Within WC, intermetallic Pd2NiIn (P4/mmm) is found to have a magnetization M of 0.1 Bohr magnetons per atom.